Computed values

| Crystal | Method | Remark | Result |
|---|---|---|---|
| In0.6875Ga0.3125P0.9375Sb0.0625/CdS heterojunction on a (110) CdS substrate | HSE06 + spin-orbit coupling | this method failed a lab check: barrier for electrons | conduction band step from In0.6875Ga0.3125P0.9375Sb0.0625 to CdS -0.245 eV |
| GaAs/Zn0.875Mg0.125Se heterojunction on a (110) GaAs substrate | HSE06 + spin-orbit coupling | this method failed a lab check: barrier for electrons | conduction band step from GaAs to Zn0.875Mg0.125Se 0.075 eV |